Task: estimate the DFT (LDA) result for TiSiO4 (P-6m2) (+1% uniaxial strain along [1-100]) (remark: doubtful).
Answer: electron band mass 6.03 m_e

Q: What does DFT (PBEsol) give for Y$_2$NAs (P3m1)?
A: The electron band mass is 0.30 m_e.

Task: estimate the GLLB-SC result for K$_2$AgAlCl$_6$ (Fm-3m) (+1.6% biaxial strain in the (001) plane, other dimensions held).
Answer: electron band mass 0.36 m_e

Task: estimate the DFT (PBE) result for a 2D form of MoSe$_2$.
Answer: electron band mass 0.53 m_e

Task: estimate the GLLB-SC result for Cs2NaYCl6 (Fm-3m).
Answer: electron band mass 1.32 m_e

Task: estimate the WC result for NiZnTi$_2$O$_6$ (R3) (-3% uniaxial strain along [1-100], other dimensions held) (remark: doubtful).
Answer: electron band mass 2.41 m_e

Task: estimate the DFT (PBEsol) result for Zn$_4$GeSiO$_8$ (P3m1).
Answer: electron band mass 0.28 m_e

When SnO2 (P42/mnm) is measured, the electron mass is 0.3 m_e (density-of-states).
Q: What does DFT (PBE) give for rutile SnO$_2$?
A: The electron band mass is 0.16 m_e.

Task: estimate the DFT (PBE) result for Cs$_2$Pb$_2$Cl$_3$Br$_3$ (P-4m2).
Answer: electron band mass 0.25 m_e

Q: What does LDA+U give for CdCl2-type CoCl$_2$ (remark: doubtful)?
A: The electron band mass is 2.12 m_e.

Task: estimate the DFT (PBEsol) result for monoclinic In$_2$Ge$_2$O$_7$ (at 5 GPa).
Answer: electron band mass 0.23 m_e

Task: estimate the DFT (LDA) result for Pb$_2$TiSnO$_6$ (P4mm) (-3.6% uniaxial strain along [001], other dimensions held).
Answer: electron band mass 0.43 m_e

Q: What does DFT (PBEsol) give for NbVO5 (Cm) (+1.6% biaxial strain in the (001) plane, other dimensions held) (remark: doubtful)?
A: The electron band mass is 1.19 m_e.

Task: estimate the GLLB-SC result for InScN$_2$ (P3m1) (+2% biaxial strain in the (0001) plane).
Answer: electron band mass 0.21 m_e

Q: What does DFT (LDA) give for RbSO2F (P21/m) (+1% biaxial strain in the (001) plane) (remark: doubtful)?
A: The electron band mass is 1.84 m_e.

Q: What does PBEsol+D3 give for In$_3$Al$_3$P$_4$As$_2$ (Cm) (+1.6% biaxial strain in the (010) plane)?
A: The electron band mass is 0.11 m_e.

As measured, AgCl (Fm-3m) has an electron mass of 0.43 m_e.
Task: estimate the DFT (PBEsol) result for AgCl (P6$_3$mc).
Answer: electron band mass 0.26 m_e

Task: estimate the LDA (VWN) result for Cd2HgF6 (P-3m1).
Answer: electron band mass 0.36 m_e

Q: What does DFT (PBE) give for Cs$_2$TlGaBr$_3$F$_3$ (R3m)?
A: The electron band mass is 0.42 m_e.

Q: What does GLLB-SC give for GeBi$_3$SbTe$_7$ (P3m1) (at 2 GPa)?
A: The electron band mass is 0.13 m_e.

Q: What does DFT (LDA) give for GeSi3O8 (C2/m)?
A: The electron band mass is 0.49 m_e.

Task: estimate the AM05 result for AlPO$_4$ (I-4) (-1.2% uniaxial strain along [110]).
Answer: electron band mass 1.21 m_e

Q: What does DFT (PBEsol) give for GaAl$_3$N$_4$ (P3m1) (+3% biaxial strain in the (0001) plane, other dimensions held)?
A: The electron band mass is 0.24 m_e.

Task: estimate the GLLB-SC result for cristobalite-type GeO$_2$ (P4$_1$2$_1$2).
Answer: electron band mass 0.54 m_e

Task: estimate the GFN1-xTB (tight binding) result for WSeS (P-6m2) (-1.2% biaxial strain in the (0001) plane).
Answer: electron band mass 0.74 m_e

Measurements on Si3N4 (amorphous) find an electron mass of 0.5 m_e (film, approximate value).
Task: estimate the GFN1-xTB (tight binding) result for β-Si$_3$N$_4$ (-1.6% uniaxial strain along [0001]).
Answer: electron band mass 1.21 m_e

Task: estimate the DFT (PBEsol) result for ilmenite-type MnNiO$_3$ (-1.6% biaxial strain in the (11-20) plane).
Answer: electron band mass 2.65 m_e

Task: estimate the PBE+D4 result for Cu$_6$NBr$_3$ (Fm-3m).
Answer: electron band mass 0.29 m_e

Task: estimate the DFT (r2SCAN) result for a 2D form of GaTe (+6% uniaxial strain in its plane, at right angles to a shortest lattice vector, other dimensions held) (remark: doubtful).
Answer: electron band mass 0.28 m_e

Q: What does rev-vdW-DF2 give for GeZnO$_2$ (P4mm)?
A: The electron band mass is 0.88 m_e.

Q: What does DFT (PBE) give for a sheet of MoS2 (-2.4% biaxial strain in its plane)?
A: The electron band mass is 0.74 m_e.

In the lab, unstrained ZnS (hexagonal (C6v)) shows an electron mass of 0.28 m_e (single crystal).
Q: What does DFT (PBE) give for ZnS (P3m1) (-2.4% biaxial strain in the (0001) plane)?
A: The electron band mass is 0.17 m_e.